compound & system & functional & remark & segregation energy from substitutional solution in the MoSi$_{2}$ bulk (negative when the solute is bound) [eV] \\
\hline
Ta substituting for Si at the (112)[1-10] symmetric tilt grain boundary in C11b MoSi2 & substituting for Si on the boundary plane, one solute atom per 0.82 nm² & DFT (r2SCAN) & not checked against measurements; the solute relaxes over 1 Å off that site & -2.15 \\